DFT results

[HSE06] GaAl5As3Sb3 (P3m1), P substituting for As (next to 1 Al and 3 Ga), 1 in 12: substitution energy = 0.07 eV
[PBEsol] AgBS2, (100) film, about 13 Å thick (on the ordered crystal's own axes), with O for the outermost S: ionization energy = 5.67 eV
[r2SCAN] trigonal Ba2BrH3 (P-3m1), S dopant on a Br site, 1 out of 9 (remark: doubtful: the k-mesh, or the interpolation on it, may be too coarse): net spin moment of the cell = 0.500 μB, largest spin moment on one atom = 0.057 μB
[PBEsol+DMFT] orthorhombic Ba4MnO8Ta (Cmmm): largest lasting moment of a d shell in the paramagnet = 3.926 μB, largest instantaneous moment of a d shell = 4.008 μB
[LDA] (100) tetragonal Ir2Si2Sr surface (I4/mmm), 8.2 Å slab (remark: doubtful): work function = 4.22 eV
[mBEEF] orthorhombic FePZr (Pnma): formation energy = -0.98 eV per atom
[HSE06] SrGe2 (R-3m), Sn substituting for Ge (site 1 of 2), 1 in 16 (remark: doubtful: it includes the strain energy of another functional's geometry): substitution energy = 0.00 eV
[r2SCAN] SnSi7 (P21/m): density of states within about 0.4 eV of the Fermi level = 0.115 states/eV per atom
[r2SCAN] tetragonal CrIr2Rh (I-4m2), neutral Rh vacancy, 32 atoms/cell: mean outward shift of the defect site's first shell of neighbours = -0.026 Å, largest shift of a host atom = 0.045 Å
[PET-OMat-S (machine-learned potential)] tetragonal Cu5NiPt2 (P-4m2): elastic constant C44 = 93.90 GPa, Poisson's ratio (Hill average) = 0.341
[GAM] (010) orthorhombic Hf5Ru6Zr surface (Cmmm), 13.6 Å slab: work function = 4.11 eV
[rev-vdW-DF2] tetragonal Rh2W (I4_1/amd) (remark: doubtful: it includes the strain energy of another functional's geometry): formation energy = -0.18 eV per atom
[LDA] monoclinic C2Cr3N2Ni3 (Cm): magnetic moment = 0.00 μB per atom
[HSE06] Sc4PtCu2Ga (R-3m), (10-10) surface, 4.0 Å film (remark: doubtful: it includes the strain energy of another functional's geometry): surface energy = 1.54 J/m²
[HSE06] trigonal Ti2W (P-3m1), Nb dopant on a Ti site, 1 out of 36 (remark: doubtful: the cells may differ in a second way, such as a distortion that only some of them made, so their differences needn't come from the stated change): substitution energy = -0.34 eV
[PBEsol] hexagonal Hf6P2Pt (P-62m) (remark: without LO-TO splitting): highest zone-center phonon = 293 cm⁻¹
[r2SCAN] (100) tetragonal H4K2Mg surface (I4/mmm), 10.0 Å slab: surface energy = 0.40 J/m²
[PBEsol] trigonal BaP2Pt2Y (P-3m1): density of states within about 0.2 eV of the Fermi level = 0.268 states/eV per atom, shear modulus (Hill average) = 43.98 GPa, Young's modulus (Hill average) = 116.1 GPa, elastic constant C11 = 203.0 GPa, elastic constant C12 = 115.2 GPa, elastic constant C13 = 60.96 GPa
[r²SCAN+SOC] tetragonal N4NbTiZr2 (P4mm), neutral Ti vacancy, 32-atom simulation cell, with respect to the elemental phases (remark: doubtful): formation energy = 2.32 eV
[PBEsol] Sc2Mn2Ga2C (C2/m), (100) surface, 13.0 Å film (remark: doubtful): magnetic moment = 0.20 μB per atom
[r²SCAN+rVV10] triclinic Ag3RbTe2 (P-1), Mn dopant on an Ag site (next to 7 Ag and 3 Te), 1 out of 18 (remark: doubtful: the moment doesn't fit the electron count, so bands are partly filled on this k-mesh): net spin moment of the cell = 4.25 μB, largest spin moment on one atom = 4.192 μB
[r2SCAN] tetragonal CsH4PdRb (I-4m2): bulk modulus = 13 GPa
[HSE12] orthorhombic Cd2MgO3 (Cmc2_1): theoretical band gap = 2.71 eV
[LDA] tetragonal In2PdSn4Sr2 (I4/mmm), neutral Pd self-interstitial, 36-atom simulation cell, with respect to the elemental phases (remark: doubtful: it includes the strain energy of another functional's geometry): formation energy = -0.35 eV